First-principles data

[DFT-r2SCAN] Al1 Pt2 Sn1 Sr1 (space group P21/m, No. 11): reflectivity (450 nm) = 46 %, reflectivity (550 nm) = 59 %, reflectivity (633 nm) = 62 %, reflectivity (650 nm) = 63 %
[DFT-r2SCAN] Ga1 In1 Sr1 (space group C2/m, No. 12): reflectivity (450 nm) = 62 %, reflectivity (550 nm) = 63 %, reflectivity (633 nm) = 56 %, reflectivity (650 nm) = 56 %